Q: What does rev-vdW-DF2 give for a sheet of GeBi2S2Te2 (R3m) (1 layer) (remark: doubtful)?
A: The conduction band minimum below the vacuum level is 5.41 eV.